a C dangling bond (backed by three Si, a C adatom over a second-layer C) with B in place of the C near the interface of SiO2 on the polar faces of 4H-SiC (0.4 Å into the amorphous SiO2 from interface 1, the Si face, (0001), of 4H-SiC against SiO2) was studied in HISS (remark: one site in one model; a metastable level in HSE06; the same calculation in HSE06 missed its lab check), where its ε(+2/+1) − E_VBM, 4H-SiC equals 0.51 eV and its ε(+1/0) − E_VBM, 4H-SiC equals 0.35 eV.